{"formula": "ML WSe2", "case": "recoil ejection of Se from the surface, kick 25° from the outward normal at a random open azimuth to the Se atom, which has 3 Se-W bonds to the surface and is outermost, 1.51 nm² cell at 0 K", "xc": "r²SCAN molecular dynamics", "remark": "not checked against measurements", "estimated asymptotic outward kinetic energy of Se for an initial recoil energy of 6.472 eV [eV]": 0.23, "estimated asymptotic outward kinetic energy of Se for an initial recoil energy of 9.323 eV [eV]": 2.67}